Computed values

Within DFT (r2SCAN), CsRb2K3F6 (C2/m) is found to have a F 2p orbital occupancy per atom of 5.8 and a centroid of the occupied F 2p PDOS (E_VBM = 0) of -0.42 eV. C13H19NO5 (P2_1, No. 4) was studied in r²SCAN+rVV10, where its N 2p orbital occupancy per atom equals 3.4 and its centroid of the occupied N 2p PDOS (E_VBM = 0) equals -4.80 eV. Within DFT (r2SCAN), AgPd4 (Immm, No. 71) is found to have a Pd 4d orbital occupancy per atom of 9.3, an occupied Pd 4d band center relative to the Fermi level of -2.33 eV, an Ag 4d orbital occupancy per atom of 9.8 and an occupied Ag 4d band center relative to the Fermi level of -4.21 eV. MnInO3 (indium manganite) (P6_3/mmc, No. 194) was studied in r²SCAN+U, where its O 2p orbital occupancy per atom equals 5.0 and its centroid of the occupied O 2p PDOS (E_VBM = 0) equals -3.84 eV. Within DFT (r2SCAN), Sc6Pt5Ag (Immm) is found to have a Sc 3d orbital occupancy per atom of 1.8, an occupied Sc 3d band center relative to the Fermi level of -2.87 eV, a Pt 5d orbital occupancy per atom of 9.0, an occupied Pt 5d band center relative to the Fermi level of -3.81 eV, an Ag 4d orbital occupancy per atom of 9.7 and an occupied Ag 4d band center relative to the Fermi level of -5.62 eV. Within DFT (r2SCAN), Cu2AgSn (Fm-3m) is found to have a Cu 3d orbital occupancy per atom of 9.8, an occupied Cu 3d band center relative to the Fermi level of -3.36 eV, an Ag 4d orbital occupancy per atom of 9.8, an occupied Ag 4d band center relative to the Fermi level of -5.45 eV, a Sn 5s orbital occupancy per atom of 1.6 and an occupied Sn 5s band center relative to the Fermi level of -8.10 eV. C22H24Cl2N2O4 (P-1, No. 2) was studied in r²SCAN+rVV10, where its N 2p orbital occupancy per atom equals 3.5, its centroid of the occupied N 2p PDOS (E_VBM = 0) equals -7.34 eV, its Cl 3p orbital occupancy per atom equals 5.1 and its centroid of the occupied Cl 3p PDOS (E_VBM = 0) equals -3.61 eV. Within DFT (r2SCAN), PtRhSn4 (P4/mmm, No. 123) is found to have a Sn 5p orbital occupancy per atom of 2.5 and an occupied Sn 5p band center relative to the Fermi level of -3.86 eV. Within DFT (r2SCAN), Ga2InMg4 (R-3m, No. 166) is found to have a Ga 4p orbital occupancy per atom of 3.4 and an occupied Ga 4p band center relative to the Fermi level of -2.39 eV. Y3Zn3Ge (Imm2) was studied in DFT (r2SCAN), where its Ge 4p orbital occupancy per atom equals 3.6 and its occupied Ge 4p band center relative to the Fermi level equals -2.58 eV. AuBaSrZn (Amm2, No. 38) was studied in DFT (r2SCAN), where its Ba 5p orbital occupancy per atom equals 6.0, its occupied Ba 5p band center relative to the Fermi level equals -14.24 eV, its Au 5d orbital occupancy per atom equals 9.8, its occupied Au 5d band center relative to the Fermi level equals -4.64 eV, its Zn 3d orbital occupancy per atom equals 10 and its occupied Zn 3d band center relative to the Fermi level equals -7.45 eV. GaPd3Sc2 (P-3m1, No. 164) was studied in DFT (r2SCAN), where its Sc 3d orbital occupancy per atom equals 1.7, its occupied Sc 3d band center relative to the Fermi level equals -2.68 eV, its Pd 4d orbital occupancy per atom equals 9.3, its occupied Pd 4d band center relative to the Fermi level equals -3.66 eV, its Ga 4s orbital occupancy per atom equals 1.2 and its occupied Ga 4s band center relative to the Fermi level equals -6.86 eV. Within r²SCAN+rVV10, Cl5InTl4 (I4, No. 79) is found to have a Tl 6s orbital occupancy per atom of 1.9, a centroid of the occupied Tl 6s PDOS (E_VBM = 0) of -3.76 eV, a Tl 6p orbital occupancy per atom of 0.8, an In 5s orbital occupancy per atom of 1.7, a centroid of the occupied In 5s PDOS (E_VBM = 0) of -2.21 eV and an In 5p orbital occupancy per atom of 1.0. Within DFT (r2SCAN), RhTa5 (C2/m, No. 12) is found to have a Ta 5d orbital occupancy per atom of 4.0, an occupied Ta 5d band center relative to the Fermi level of -2.17 eV, a Rh 4d orbital occupancy per atom of 8.2 and an occupied Rh 4d band center relative to the Fermi level of -3.38 eV. Within r²SCAN+rVV10, C6H18Cl2MnN18O4 (P3) is found to have a Mn 3d orbital occupancy per atom of 5.2, a centroid of the occupied Mn 3d PDOS (E_VBM = 0) of -1.89 eV, a C 2p orbital occupancy per atom of 2.0, a centroid of the occupied C 2p PDOS (E_VBM = 0) of -6.67 eV, an O 2p orbital occupancy per atom of 4.6 and a centroid of the occupied O 2p PDOS (E_VBM = 0) of -4.75 eV. Sc4Ti2Si3C3 (C2/c) was studied in DFT (r2SCAN), where its Sc 3d orbital occupancy per atom equals 1.8, its Ti 3d orbital occupancy per atom equals 2.8, its occupied Ti 3d band center relative to the Fermi level equals -2.54 eV, its Si 3p orbital occupancy per atom equals 3.1, its C 2p orbital occupancy per atom equals 3.4 and its occupied C 2p band center relative to the Fermi level equals -2.62 eV. IrNiTaV (Pmmm, No. 47) was studied in DFT (r2SCAN), where its Ir 5d orbital occupancy per atom equals 7.9 and its occupied Ir 5d band center relative to the Fermi level equals -3.68 eV. Within DFT (r2SCAN), Cu2GeHgS3Te (Cm, No. 8) is found to have a Ge 4p orbital occupancy per atom of 2.2, a Te 5s orbital occupancy per atom of 1.8, a centroid of the occupied Te 5s PDOS (E_VBM = 0) of -11.70 eV, a Te 5p orbital occupancy per atom of 4.5, a centroid of the occupied Te 5p PDOS (E_VBM = 0) of -3.14 eV and a S 3p orbital occupancy per atom of 4.8. Within DFT (r2SCAN), F6K2Pa (P-62m, No. 189) is found to have a K 3p orbital occupancy per atom of 6.0, a centroid of the occupied K 3p PDOS (E_VBM = 0) of -14.20 eV, a Pa 6d orbital occupancy per atom of 1.1, a centroid of the occupied Pa 6d PDOS (E_VBM = 0) of -7.40 eV, a Pa 5f orbital occupancy per atom of 1.6 and a centroid of the occupied Pa 5f PDOS (E_VBM = 0) of -2.44 eV. La2Pt2Sn (P4/mbm, No. 127) was studied in DFT (r2SCAN), where its Sn 5s orbital occupancy per atom equals 1.5, its occupied Sn 5s band center relative to the Fermi level equals -7.28 eV, its Sn 5p orbital occupancy per atom equals 2.7 and its occupied Sn 5p band center relative to the Fermi level equals -2.37 eV. BaNiAuP (P4/nmm) was studied in DFT (r2SCAN), where its Ba 5p orbital occupancy per atom equals 6.0, its occupied Ba 5p band center relative to the Fermi level equals -13.85 eV, its Ni 3d orbital occupancy per atom equals 8.9, its occupied Ni 3d band center relative to the Fermi level equals -2.36 eV, its Au 5d orbital occupancy per atom equals 9.8 and its occupied Au 5d band center relative to the Fermi level equals -4.41 eV. InRh4SnZn2 (P4/mmm, No. 123) was studied in DFT (r2SCAN), where its Rh 4d orbital occupancy per atom equals 8.6, its occupied Rh 4d band center relative to the Fermi level equals -2.55 eV, its Zn 3d orbital occupancy per atom equals 10, its occupied Zn 3d band center relative to the Fermi level equals -7.40 eV, its In 5s orbital occupancy per atom equals 1.2 and its occupied In 5s band center relative to the Fermi level equals -6.90 eV. Within r²SCAN+rVV10, CsGaBr4 (cesium tetrabromogallate) (Pnma, No. 62) is found to have a Cs 5p orbital occupancy per atom of 6.0, a centroid of the occupied Cs 5p PDOS (E_VBM = 0) of -6.37 eV, a Ga 4s orbital occupancy per atom of 0.9, a centroid of the occupied Ga 4s PDOS (E_VBM = 0) of -6.87 eV, a Ga 4p orbital occupancy per atom of 1.6 and a Br 4p orbital occupancy per atom of 5.4. Ti3VW (P-1) was studied in DFT (r2SCAN), where its Ti 3d orbital occupancy per atom equals 2.9, its occupied Ti 3d band center relative to the Fermi level equals -1.34 eV, its V 3d orbital occupancy per atom equals 3.9, its occupied V 3d band center relative to the Fermi level equals -1.45 eV, its W 5d orbital occupancy per atom equals 5.2 and its occupied W 5d band center relative to the Fermi level equals -1.93 eV. In3Sr3Zn2 (Cmcm, No. 63) was studied in DFT (r2SCAN), where its Zn 3d orbital occupancy per atom equals 10, its occupied Zn 3d band center relative to the Fermi level equals -7.16 eV, its In 5s orbital occupancy per atom equals 1.6, its occupied In 5s band center relative to the Fermi level equals -5.25 eV, its In 5p orbital occupancy per atom equals 3.1 and its occupied In 5p band center relative to the Fermi level equals -1.48 eV. Within DFT (r2SCAN), Nb6PtTa5 (Immm, No. 71) is found to have a Ta 5d orbital occupancy per atom of 4.0, an occupied Ta 5d band center relative to the Fermi level of -1.74 eV, a Nb 4d orbital occupancy per atom of 4.3, an occupied Nb 4d band center relative to the Fermi level of -1.91 eV, a Pt 5d orbital occupancy per atom of 8.7 and an occupied Pt 5d band center relative to the Fermi level of -4.24 eV. Within r²SCAN+rVV10, Bi2GaLa5 (Pbam, No. 55) is found to have a La 5d orbital occupancy per atom of 2.1, an occupied La 5d band center relative to the Fermi level of -1.61 eV, a La 4f orbital occupancy per atom of 0.1, an occupied La 4f band center relative to the Fermi level of -1.35 eV, a Ga 4s orbital occupancy per atom of 1.2 and an occupied Ga 4s band center relative to the Fermi level of -5.72 eV. Within r²SCAN+U, Ba5Mn5O14 (Ama2) is found to have a Ba 5p orbital occupancy per atom of 5.9, a centroid of the occupied Ba 5p PDOS (E_VBM = 0) of -10.96 eV, a Mn 3d orbital occupancy per atom of 4.9, a centroid of the occupied Mn 3d PDOS (E_VBM = 0) of -3.72 eV, an O 2p orbital occupancy per atom of 5.1 and a centroid of the occupied O 2p PDOS (E_VBM = 0) of -2.53 eV. Br6Cs3Rb2Tl (C2/m, No. 12) was studied in r²SCAN+rVV10, where its Cs 5p orbital occupancy per atom equals 6.0, its centroid of the occupied Cs 5p PDOS (E_VBM = 0) equals -6.95 eV, its Rb 4p orbital occupancy per atom equals 6.0, its centroid of the occupied Rb 4p PDOS (E_VBM = 0) equals -9.32 eV, its Tl 6s orbital occupancy per atom equals 2.0 and its centroid of the occupied Tl 6s PDOS (E_VBM = 0) equals -3.24 eV. Within r²SCAN+rVV10, CsCePo2 (R-3m) is found to have a Po 6p orbital occupancy per atom of 4.7 and a centroid of the occupied Po 6p PDOS (E_VBM = 0) of -1.75 eV. Within r²SCAN+rVV10, Td-niobium iridium tetratelluride is found to have a Te 5p orbital occupancy per atom of 4.1 and an occupied Te 5p band center relative to the Fermi level of -3.44 eV. Within DFT (r2SCAN), La2Pd3Si3 (Pmmn, No. 59) is found to have a Si 3p orbital occupancy per atom of 2.9 and an occupied Si 3p band center relative to the Fermi level of -2.99 eV.